First-principles data

- Zr2W2C3 [R3m, No. 160], (0001) plane strained biaxially by -0.5%: r²SCAN strain perpendicular to the (0001) plane 0.369 %
- 2H-tungsten diselenide, (0001) plane strained biaxially by +1.2%: PBE+D3(BJ) strain perpendicular to the (0001) plane -0.453 %
- W4S7Se [P3m1], +0.5% biaxial strain in the (0001) plane: PBE+D3(BJ) strain perpendicular to the (0001) plane -0.161 %
- Sn5Ge6Si3 [R3m, No. 160], (0001) plane strained biaxially by -1.5%: GGA-PBEsol strain perpendicular to the (0001) plane 0.684 %